DFT results

| Crystal | Symmetry | Theory | Remark | Formation energy [eV per atom] | experiment |
|---|---|---|---|---|---|
| LaSbO₃ | P2₁/m | RPBE | doubtful: it includes the strain energy of another functional's geometry | -2.15 | - |
| LaAl₃O₆ | R3 | MACE-MPA-0 (machine-learned potential) | - | -3.17 | - |
| Chevrel-phase NdMo₆Se₈ | - | PET-OMat-S (machine-learned potential) | - | -0.73 | - |
| Cs₂PbZnBr₆ | I4/m | GGA-PBE | - | -1.34 | - |
| Ca₃ZnF₈ | Cmmm | AM05 | - | -3.58 | - |
| CsCl-type RuSi | Pm-3m | LDA | - | -0.68 | RuSi (phase not stated): formation enthalpy -84.5 kJ/mol (298 K) |
| ordered Sn₀.₄Si₀.₁Ge₀.₅ | R3m | GGA-PBEsol | - | 0.10 | - |
| α-cristobalite silicon(IV) oxide | - | r²SCAN | - | -3.01 | formation enthalpy -909.5 kJ/mol (α-cristobalite, 298 K) |